compound, case, theory, remark, initial-state O 1s core-level shift (CLS) from the mean O binding energy in the defect-free film [eV], initial-state oxygen 1s core-electron binding energy minus that of the same atom without the defect [eV]
amorphous In-Ga oxide (In:Ga = 1:1), "O atom (bonded to 2 In and 1 Ga; 2.78 Å from the defect) at an O vacancy (charge 0; the missing O was bonded to 3 In and 1 Ga; nearest metals Ga at 1.5 Å, In at 2.0 Å, In at 2.4 Å, In at 2.5 Å and Ga at 3.5 Å)", DFT-r2SCAN, not checked against measurements; a learned potential made the glass; with the core hole its sign may differ, -0.39, -0.05